DFT results

1. a-InGaZnO4, In atom (with a share of the trapped electrons; neighbours O at 2.12, 2.18, 2.26 and 2.31 Å; nearest metal In at 2.84 Å; 2.08 Å from the defect) at an O vacancy (charge 0; the missing O was bonded to 2 In, 1 Ga and 1 Zn; nearest metals In at 2.0 Å, In at 2.1 Å, Ga at 2.4 Å, Zn at 2.4 Å and In at 3.2 Å): HSE06 ΔSCF on r2SCAN geometries (remark: not checked against measurements; a learned potential made the glass) core-level In 3d binding-energy shift (relative to its element's mean in the defect-free film) -0.49 eV